Computed values

Within r²SCAN+rVV10, the reaction H2O(g) → O(surface) + H2(g) on asymmetric-dimer Si0.5Ge0.5(100)-p(2×2) dosed from the pristine state to 9.8 adsorbed O per nm² (1.23 nm² slab cell) (remark: this method missed its lab check on metals; a rebuilt layer, which a real surface needn't reach; one random arrangement of the alloy) is found to have a mean reaction energy (from zero up to this coverage) of -1.72 eV.